crystal; space group; method; elastic constant C44 [GPa]; Poisson's ratio (Hill average); longitudinal speed of sound in a polycrystal [km/s]; transverse speed of sound in a polycrystal [km/s]; elastic Debye temperature [K]
Hg3Zn3S4Te2; P3m1; PET-OMat-S (machine-learned potential); 12.08; 0.357; 3.256; 1.534; 172.8
Hg2KSb2Tl; P-3m1; MACE-MPA-0+D3(BJ) (machine-learned potential); 13.61; 0.305; 2.221; 1.177; 123.6